First-principles data

Task: estimate the r2SCAN result for the 12 O atoms (those within 4 Å of the defect) at an O vacancy holding one H (charge +1; as H on metal; the missing O was bonded to 2 In and 2 Zn; nearest metals Zn at 1.7 Å, Zn at 2.0 Å, In at 2.1 Å, In at 3.0 Å and In at 3.5 Å) in a-InGaZnO4 (cooling rate 270 K/ps) (remark: not checked against measurements; a learned potential made the glass; without the cell's charged background, about 0.2 eV higher per unit of positive charge).
Answer: mean initial-state O 1s binding-energy shift (relative to the same atoms without the defect) 0.09 eV